Calculated properties

## a-InGaZnO4 obtained at a quenching rate of 3 K ps⁻¹, O atom (bonded to 1 In and 2 Ga; 3.89 Å from the defect) at an O vacancy (charge 0; the missing O was bonded to 1 In, 1 Ga and 1 Zn; nearest metals In at 1.7 Å, Zn at 2.0 Å, Ga at 2.1 Å, Zn at 2.8 Å and Ga at 3.1 Å)
r²SCAN results
remark: such values missed their lab check; a learned potential made the glass; it may ionize in a larger cell
quadrupole coupling C_Q of ¹⁷O: 3.69 MHz
field-gradient asymmetry η: 0.36